amorphous SiO2 with a surface OH density of 4.1 nm⁻², reaction O-H* + SiHCl3 → O-SiCl3* + H2 (first ligand exchange), 1.45 nm² cell; RPBE//r2SCAN+rVV10 (remark: r2SCAN+rVV10 missed its lab check on barriers; one patch of a glass that a learned potential made); reaction barrier with respect to the adsorbed initial state 1.18 eV; saddle-point energy relative to the reactant asymptote 1.42 eV; back-reaction barrier from the surface-bound products 1.90 eV; effective activation barrier E_eff (maximum height of any state above any preceding state, desorption included) 1.42 eV
Si(100) (2×1) reconstructed surface with every dimer atom capped by one Cl, reaction Cl* + Si2H6 → H* + SiH2(SiH3)Cl, 1.18 nm² cell; HSE06-D3(BJ)//r2SCAN+rVV10 (remark: r2SCAN+rVV10 missed its lab check on barriers; a lower, reacted state exists); reaction barrier from the adsorbed state 1.53 eV